DFT results

Compound & Symmetry & Case & Functional & Remark & Result \\
\hline
TiRuCoGa intermetallic & F-43m & - & PBEsol & - & ν_VRH 0.285; isotropic aggregate V_P 6.427 km s⁻¹; polycrystalline shear wave velocity 3.522 km s⁻¹; elastic-constant Debye temperature T_D 499.7 K \\
La4Ge2Br3Cl & Cm & - & r2SCAN+D3(BJ) & - & formation enthalpy -1.90 eV atom⁻¹ \\
Tl2SCl6 & Fm-3m & - & LDA & - & atomic volume 23.0 A^3/atom \\
L21 ScCu2In & - & biaxially strained by -2% in the (001) plane & HSE06 & - & calculated bandgap energy 0.00 eV \\
potassium palladium oxide (K2PdO3) & C2/m & - & r2SCAN+D3(BJ)-ATM & - & m_e* 2.36 mₑ \\
B2 ScPd & - & - & PBEsol & - & density of electronic states g(E) within roughly 0.2 eV on either side of the Fermi level 0.680 states/eV per atom; average v_F 6.248 10⁵ m/s \\
Ba2N2F & C2/c & +2% biaxial strain in the (001) plane & PET-MAD-S 1.6 (machine-learned potential) & - & lowest zone-centre optic mode frequency (negative when imaginary) 69.24 cm^-1 \\
Ga2AlPTe3 & Cm & - & PET-OMat-S (machine-learned potential) & - & atomic volume 28.6 A^3/atom \\
Mo2RhNi intermetallic & P4/mmm & - & HSE06 & - & density of electronic states g(E) within roughly 0.2 eV on either side of the Fermi level 0.575 states/eV per atom; average v_F 4.478 10⁵ m/s \\
Sc2PtPd & P4/mmm & - & WC+SOC & - & density of electronic states g(E) within roughly 0.2 eV on either side of the Fermi level 0.631 states/eV per atom; average v_F 5.897 10⁵ m/s \\
VNi2Ag intermetallic & P4/mmm & same cell size and shape as VPd2Ag & HSE06 & - & calculated bandgap energy 0.00 eV \\
ScAgPb intermetallic & F-43m & - & PBEsol & without LO-TO splitting & ω_max(Γ) 188 cm^-1 \\
WMoRu intermetallic & P4/nmm & - & r2SCAN & - & density ρ 13.74 g/cm³; mean distance to the closest neighbouring atom 2.602 angstrom; lattice parameter along the a axis 3.156 angstrom; cell length c 9.243 angstrom; average distance from the W site to its 14 nearest neighbors 2.881 angstrom \\
V3Zn6Al2Ga intermetallic & C2/m & biaxially strained by -1.5% in the (001) plane & r2SCAN & - & lattice parameter along the a axis 9.251 angstrom; b 5.245 angstrom; cell length c 6.638 angstrom; density ρ 6.899 g/cm³; mean distance to the closest neighbouring atom 2.619 angstrom; minimum first-shell distance around Al 2.622 angstrom \\
Zn4SSe3 & Cm & -1.5% biaxial strain in the (001) plane & B1WC & - & calculated minimum vertical band gap 2.396 eV \\
nickel molybdenum phosphide (NiMoP2) & P6_3/mmc & - & HISS & - & calculated bandgap energy 0.00 eV \\